{"formula": "glassy AlSiLaON (19.2 at.% Al, 14.6 at.% Si, 4.6 at.% La, 54.8 at.% O and 6.8 at.% N)", "xc": "DFT-r2SCAN", "remark": "a learned potential made the glass", "formation energy [eV/atom]": -2.897}
{"formula": "glassy S-As-Ge-Si-Se (27 at.% As, 18 at.% Ge, 13 at.% Si and 4.6 at.% Se, balance S)", "xc": "r²SCAN+D3", "remark": "a learned potential made the glass", "formation energy [eV/atom]": -0.240}
{"formula": "glassy titanium niobium silicon aluminum oxide (Nb/(Ti+Nb+Si+Al) = 0.29, Si/(Ti+Nb+Si+Al) = 0.17, Al/(Ti+Nb+Si+Al) = 0.16)", "xc": "DFT-r2SCAN", "remark": "a learned potential made the glass", "static dielectric constant": 17.2}
{"formula": "glassy indium aluminum magnesium oxide (In0.78Al0.13Mg0.09O1.455)", "xc": "r²SCAN with HSE06's shift", "remark": "a learned potential made the glass", "refractive index at 633 nm": 2.038}
{"formula": "glassy hafnium oxide", "xc": "DFT-r2SCAN", "remark": "a learned potential made the glass", "static dielectric constant": 20.1}
{"formula": "amorphous Hf33Y25Si24Zr18 oxynitride with 49% N", "xc": "r²SCAN+rVV10", "remark": "a learned potential made the glass", "density [g/cm³]": 6.443, "Young's modulus [GPa]": 135, "mean coordination of the cations": 5.47, "mean bond length [Å]": 2.124, "formation energy [eV/atom]": -2.56}
{"formula": "glassy hafnium silicon aluminum zirconium oxide (Si/(Hf+Si+Al+Zr) = 0.27, Al/(Hf+Si+Al+Zr) = 0.2, Zr/(Hf+Si+Al+Zr) = 0.16)", "xc": "DFT-r2SCAN", "remark": "a learned potential made the glass", "static dielectric constant": 12.2}
{"formula": "amorphous Ge35Sb26Se39", "xc": "r²SCAN with HSE06's shift", "remark": "a learned potential made the glass", "refractive index at 1550 nm": 4.212}
{"formula": "glassy silicon aluminum yttrium oxide (Al/(Si+Al+Y) = 0.28, Y/(Si+Al+Y) = 0.25)", "xc": "DFT-HSE06", "remark": "a learned potential made the glass", "theoretical gap with tail states [eV]": 5.77}
{"formula": "glassy SiON (35.6 at.% Si, 50.9 at.% O and 13.5 at.% N)", "xc": "r²SCAN+rVV10", "remark": "a learned potential made the glass", "density [g/cm³]": 2.327, "Young's modulus [GPa]": 86.1, "mean coordination of the cations": 3.97, "mean bond length [Å]": 1.652, "formation energy [eV/atom]": -2.46}
{"formula": "amorphous Ge47Te28Se25", "xc": "r²SCAN+rVV10", "remark": "a learned potential made the glass", "density [g/cm³]": 5.152, "Young's modulus [GPa]": 28.1, "mean coordination": 2.96, "mean bond length [Å]": 2.604, "formation energy [eV/atom]": -0.0319}
{"formula": "glassy hafnium lanthanum tantalum oxide (La/(Hf+La+Ta) = 0.38, Ta/(Hf+La+Ta) = 0.16)", "xc": "DFT-r2SCAN", "remark": "a learned potential made the glass", "static dielectric constant": 23.9}
{"formula": "glassy tantalum hafnium oxide (Hf/(Ta+Hf) = 0.25)", "xc": "r²SCAN+rVV10", "remark": "a learned potential made the glass", "density [g/cm³]": 8.036, "Young's modulus [GPa]": 107, "mean coordination of the cations": 5.93, "mean bond length [Å]": 2.011, "formation energy [eV/atom]": -3.19}
{"formula": "glassy Se-Si (15 at.% Si, balance Se)", "xc": "a learned potential", "density [g/cm³]": 3.644, "number density [atoms/nm³]": 30.76, "mean coordination": 2.301}
{"formula": "glassy Sb-Te-Ge (40 at.% Te and 8 at.% Ge, balance Sb)", "xc": "r²SCAN with HSE06's shift", "remark": "a learned potential made the glass", "refractive index at 1550 nm": 5.629}
{"formula": "glassy ITZO (In:Sn:Zn = 63:27:10)", "xc": "DFT-r2SCAN", "remark": "a learned potential made the glass", "static dielectric constant": 15.9}
{"formula": "glassy Te-As-Sb-Si-Se (27 at.% As, 18 at.% Sb, 13 at.% Si and 7.6 at.% Se, balance Te)", "xc": "r²SCAN+D3", "remark": "a learned potential made the glass", "formation energy [eV/atom]": 0.0165}
{"formula": "glassy SiN1.222 (3.016 g/cm3)", "xc": "r²SCAN+rVV10", "remark": "a learned potential made the glass", "Young's modulus [GPa]": 260, "mean coordination": 3.48, "mean bond length [Å]": 1.777, "formation energy [eV/atom]": -0.994, "pressure [GPa]": -2.9}
{"formula": "glassy zinc aluminum silicon tin oxide (Al/(Zn+Al+Si+Sn) = 0.18, Si/(Zn+Al+Si+Sn) = 0.18, Sn/(Zn+Al+Si+Sn) = 0.07)", "xc": "r²SCAN+rVV10", "remark": "a learned potential made the glass", "density [g/cm³]": 4.606, "Young's modulus [GPa]": 109, "mean coordination of the cations": 4.37, "mean bond length [Å]": 1.904, "formation energy [eV/atom]": -2.22}
{"formula": "glassy Ge-Se-As (40 at.% Se and 17 at.% As, balance Ge)", "xc": "r²SCAN with HSE06's shift", "remark": "a learned potential made the glass; this method failed a lab check: Tauc gap, between like materials", "theoretical Tauc gap [eV]": 0.834}
{"formula": "amorphous Si50H40N10 at 1.798 g/cm³", "xc": "r²SCAN+rVV10", "remark": "a learned potential made the glass", "Young's modulus [GPa]": 47.5, "mean bond length [Å]": 2.196, "formation energy [eV/atom]": -0.0371, "pressure [GPa]": 0.35}
{"formula": "glassy SiBAlON (20.4 at.% Si, 15.4 at.% B, 5.8 at.% Al, 30.4 at.% O and 28.1 at.% N)", "xc": "DFT-r2SCAN", "remark": "a learned potential made the glass", "static dielectric constant": 6.14}
{"formula": "glassy zinc gallium tungsten oxide (Ga/(Zn+Ga+W) = 0.33, W/(Zn+Ga+W) = 0.2)", "xc": "DFT-r2SCAN", "remark": "a learned potential made the glass", "static dielectric constant": 10.9}
{"formula": "glassy boron silicon phosphorus oxide (Si/(B+Si+P) = 0.32, P/(B+Si+P) = 0.23)", "xc": "r²SCAN+rVV10", "remark": "a learned potential made the glass", "density [g/cm³]": 2.194, "Young's modulus [GPa]": 43.8, "mean coordination of the cations": 3.65, "mean bond length [Å]": 1.504, "formation energy [eV/atom]": -2.60}